Simulation summary

We ran DFT-HSE06 on CSi3 (Pmn2_1, #31) and found that its average DOS within approximately ±0.2 eV of the Fermi level is 0.065 states/eV per atom. When MgCdHg3S5 (R3m, #160) is calculated with PET-MAD-S 1.6 (machine-learned potential) (remark: without LO-TO splitting), the maximum zone-center phonon frequency (no LO-TO splitting) is 359 1/cm. We ran PET-OMat-S (machine-learned potential) on MgPt2In (I4/mmm, #139) (remark: without LO-TO splitting) and found that its maximum zone-center phonon frequency (no LO-TO splitting) is 270 1/cm. When Mg4PdAg (P4/mmm) is calculated with DFT-PBEsol, the E_f is -0.33 eV/atom. We ran DFT-HSE06 on TiSb2 (P4/nmm) and found that its calculated Eg is 0.00 eV. We ran DFT-HSE06 on Cu4HgO5 (I4/m) and found that its atomic volume is 10.7 Å^3/atom. We ran DFT-PBEsol on MoNb3C2N2 (P3m1, #156) and found that its K0 is 328 GPa. When Ca2Cu2AsSb (Amm2, #38) is calculated with DFT-HSE06, the atomic volume is 21.9 Å^3/atom. We ran r2SCAN+rVV10 on TiReS3Se (P3m1, #156) and found that its atomic volume is 19.0 Å^3/atom. We ran DFT-PBEsol on Ni2GaAl (P63/mmc) and found that its atomic volume is 12.6 Å^3/atom. When WMo2Ru2 (Fmm2, #42) is calculated with r2SCAN+rVV10, the atomic volume is 15.0 Å^3/atom. When SrPbTi2SnO8 (Cm, #8) (fixed SrCaTi2SnO8 cell) is calculated with DFT-HSE06, the mean nearest-neighbour (NN) spacing is 2.005 Å and the avg. NN distance at the Pb site (6 neighbors) is 2.495 Å. When ordered Ti0.8Zr0.2 (I4/m, #87) is calculated with HISS (remark: without LO-TO splitting), the maximum zone-center phonon frequency (no LO-TO splitting) is 245 1/cm. We ran AM05+SOC on RuRh2Al3 (P4/mmm) and found that its average DOS within approximately ±0.2 eV of the Fermi level is 0.272 states/eV per atom. We ran SevenNet-l3i5+D3(BJ) (machine-learned potential) on CsNaO (P4/nmm, #129) and found that its E_f is -1.21 eV/atom. When NiAl5 (C2/m, #12) is calculated with EAM (force field) (remark: without LO-TO splitting), the maximum zone-center phonon frequency (no LO-TO splitting) is 315 1/cm. When ordered AlP0.2Sb0.8 (R3m, #160) is calculated with DFT-HSE06, the calculated lowest direct band-gap energy E_dir is 0.931 eV. We ran PET-OMAD-S (machine-learned potential) on BeCd4SSe4 (Imm2, #44) and found that its K0 is 57 GPa. When GaAlS2Se (Cm, #8) (-2.4% [010] uniaxial strain) is calculated with DFT-PBEsol, the atomic volume is 22.1 Å^3/atom. We ran DFT-HSE06 on GaBAsSb (Pmm2, #25) (remark: doubtful: it includes the strain energy of another functional's geometry) and found that its E_f is 0.10 eV/atom. When A15 wolfram is calculated with GFN1-xTB (tight binding), the min. optical phonon freq. at Γ (imag. as negative) is 45.05 1/cm. When W2RhCuAl8 (P312, #149) is calculated with DFT-HSE06, the average DOS within approximately ±0.4 eV of the Fermi level is 0.394 states/eV per atom. We ran DFT-r2SCAN on LiCuInAlSe4 (I-4, #82) and found that its directionally averaged hole effective mass (harmonic mean) is 0.711 m_e, its ω_max(Γ) of the simulation cell is 380.6 1/cm and its energy of mixing ΔE_mix (reference states: Cu2InAlSe4 and Li2InAlSe4, both in space group I-4) is 7.471 meV/atom. When Gd3NiAg2 (P4/mmm, #123) is calculated with DFT-r2SCAN, the second-order elastic constant C13 is 59.15 GPa, the second-order elastic constant C33 is 97.65 GPa, the second-order elastic constant C44 is 23.57 GPa, the largest local magnetic moment (spin contribution) is 7.432 μB, the Poisson's ratio (Hill) is 0.353 and the longitudinal wave speed cL in a polycrystal is 3.360 km s⁻¹.